Simulation summary

| crystal | system | theory | remark | result |
|---|---|---|---|---|
| InAs/GaSb(001) heterojunction with an interfacial Ge_Ga defect | 1.33×10¹⁴ per cm² | hybrid DFT (HSE06) | - | segregation energy from bulk GaSb -0.02 eV |
| Si impurity on the Ga site at the Au(001)/GaAs(001) interface | 1.56×10¹⁴ per cm² | hybrid DFT (HSE06) | the reference site may not be converged; a lone dopant may differ; an idealized interface; the same calculation in r2SCAN failed its lab check on Si and Ge | segregation energy from bulk GaAs -1.12 eV |
| Te_(Ge,Si) at the NiSi0.5Ge0.5(10-1)/Si0.5Ge0.5(111) interface | 0.94×10¹⁴ per cm² | DFT (r2SCAN) | an idealized interface; this method failed its lab check | segregation energy from bulk Si0.5Ge0.5 -2.32 eV; segregation energy from bulk NiSi0.5Ge0.5 -1.46 eV; change in electron barrier height upon doping -0.04 eV |
| O as an interstitial at the interface of GaAs on Ge(110) | 1.46×10¹⁴ per cm² | DFT (r2SCAN) | - | energy of segregation from the germanium interior to the interface -0.22 eV; segregation energy from bulk GaAs -0.72 eV; partitioning energy (bulk GaAs minus bulk Ge) 0.50 eV; band line-up shift (GaAs minus Ge) 0.04 eV |
| Ga in place of Ge at the interface of Al(001) on Ge(001) | 1.55×10¹⁴ per cm² | hybrid DFT (HSE06) | the reference site may not be converged; an idealized interface; the same calculation in r2SCAN failed its lab check | energy of segregation from the germanium interior to the interface -0.65 eV |
| C in place of Si at the interface of SiO2 on Si(110), graded model | 1.59×10¹⁴ per cm² | hybrid DFT (HSE06) | an idealized interface; this method failed its lab check | energy of segregation from the silicon interior to the interface -0.45 eV; upward shift of the SiO2 band edges relative to silicon caused by the dopant 0.00 eV |
| S in place of Si at the interface of C49-TiSi2(131) on Si(111) | 0.65×10¹⁴ per cm² | DFT (r2SCAN) | an idealized interface; this method failed its lab check | energy of segregation from the silicon interior to the interface -2.31 eV; segregation energy from bulk C49-TiSi2 -1.69 eV; change in electron barrier height upon doping 0.02 eV |
| interfacial boron impurity on silicon lattice sites, TiN(001) on Si(001) | 1.35×10¹⁴ per cm² | DFT (r2SCAN) | an idealized interface; this method failed its lab check | energy of segregation from the silicon interior to the interface -0.58 eV; change in electron barrier height upon doping 0.18 eV |
| As substituting for Si at the TiC(111)/4H-SiC(0001) interface | 0.76×10¹⁴ per cm² | DFT (r2SCAN) | the reference site may not be converged; an idealized interface; this method failed its lab check on Si and Ge | dopant segregation energy, 4H-SiC bulk to interface -1.75 eV |
| Sc impurity at the Ni site of the NiSi(101)/Si(111) heterointerface | 0.97×10¹⁴ per cm² | DFT (r2SCAN) | another sort of site lies lower; an idealized interface; this method failed its lab check | segregation energy from bulk NiSi -2.52 eV; change in electron barrier height upon doping -0.03 eV |
| Ir impurity at the Ni site of the NiSi(010)/Si(001) heterointerface | 0.84×10¹⁴ per cm² | DFT (r2SCAN) | an idealized interface; this method failed its lab check | segregation energy from bulk NiSi -0.44 eV; change in electron barrier height upon doping 0.03 eV |
| substitutional B on Ge or Si sites at the Si0.5Ge0.5/Ge(001) interface | 0.78×10¹⁴ per cm² | DFT (r2SCAN) | the alloy is an ordered stand-in | energy of segregation from the germanium interior to the interface 0.02 eV; segregation energy from bulk Si0.5Ge0.5 -0.13 eV |
| PdSi(001)/Si(111) contact with Al dopant atoms on interfacial Si sites | 1.3×10¹⁴ per cm² | DFT (r2SCAN) | an idealized interface; this method failed its lab check | energy of segregation from the silicon interior to the interface -2.00 eV; segregation energy from bulk PdSi -0.14 eV; partitioning energy (bulk PdSi minus bulk Si) -1.86 eV; change in electron barrier height upon doping 0.03 eV |
| Si0.5Ge0.5/Ge(001) heterojunction with Li incorporated interstitially at the interface | 1.55×10¹⁴ per cm² | hybrid DFT (HSE06) | the alloy is an ordered stand-in | energy of segregation from the germanium interior to the interface -0.06 eV; segregation energy from bulk Si0.5Ge0.5 0.10 eV; partitioning energy (bulk Si0.5Ge0.5 minus bulk Ge) -0.17 eV |
| Sb in place of N at the interface of Pt(001) on GaN(0001) | 1.42×10¹⁴ per cm² | hybrid DFT (HSE06) | a nearly equal site gives another shift; the reference site may not be converged; a lone dopant may differ; an idealized interface; the same calculation in r2SCAN failed its lab check on Si and Ge | segregation energy from bulk GaN -5.08 eV |
| TiSi(111)/Si(001) contact with Sb dopant atoms on interfacial Si sites | 0.56×10¹⁴ per cm² | DFT (r2SCAN) | the reference site may not be converged; an idealized interface; this method failed its lab check | energy of segregation from the silicon interior to the interface -0.77 eV; segregation energy from bulk TiSi -1.58 eV |
| In0.5Al0.5P/In0.5Ga0.5P(001) heterojunction with an interfacial Te_P defect | 1.55×10¹⁴ per cm² | hybrid DFT (HSE06) | - | segregation energy from bulk In0.5Ga0.5P 0.03 eV; segregation energy from bulk In0.5Al0.5P -0.07 eV; impurity transfer energy from bulk In0.5Ga0.5P to bulk In0.5Al0.5P 0.10 eV |
| interstitial Na at the SiO2/Si0.75Ge0.25(001) interface | 1.66×10¹⁴ per cm² | DFT (r2SCAN) | a lone dopant may differ; an idealized interface; this method failed its lab check | segregation energy from bulk Si0.75Ge0.25 -2.16 eV |
| interfacial gallium impurity on silicon lattice sites, NiSi(001) on Si(001) | 1.12×10¹⁴ per cm² | hybrid DFT (HSE06) | the contact is strongly strained; an idealized interface; the same calculation in r2SCAN failed its lab check | energy of segregation from the silicon interior to the interface -1.47 eV; segregation energy from bulk NiSi -0.55 eV; partitioning energy (bulk NiSi minus bulk Si) -0.92 eV |
| S in place of Ge or Si at the interface of Si0.75Ge0.25 on Si(110) | 0.6×10¹⁴ per cm² | DFT (r2SCAN) | the alloy is an ordered stand-in | energy of segregation from the silicon interior to the interface -0.10 eV; segregation energy from bulk Si0.75Ge0.25 0.04 eV |
| interfacial boron impurity on silicon lattice sites, Pt2Si(001) on Si(001) | 1.69×10¹⁴ per cm² | hybrid DFT (HSE06) | the contact is strongly strained; the reference site may not be converged; an idealized interface; the same calculation in r2SCAN failed its lab check | energy of segregation from the silicon interior to the interface -0.57 eV; segregation energy from bulk Pt2Si -1.28 eV; partitioning energy (bulk Pt2Si minus bulk Si) 0.72 eV |
| Si0.5Ge0.5 on (111) Si with Se substitution for either Ge or Si at the interface | 1.95×10¹⁴ per cm² | DFT (r2SCAN) | the alloy is an ordered stand-in | energy of segregation from the silicon interior to the interface 0.01 eV; segregation energy from bulk Si0.5Ge0.5 -0.02 eV; partitioning energy (bulk Si0.5Ge0.5 minus bulk Si) 0.03 eV |
| Si0.5Ge0.5 on (001) Si with P substitution for either Ge or Si at the interface | 1.69×10¹⁴ per cm² | hybrid DFT (HSE06) | the alloy is an ordered stand-in | energy of segregation from the silicon interior to the interface 0.00 eV; segregation energy from bulk Si0.5Ge0.5 -0.11 eV; partitioning energy (bulk Si0.5Ge0.5 minus bulk Si) 0.11 eV |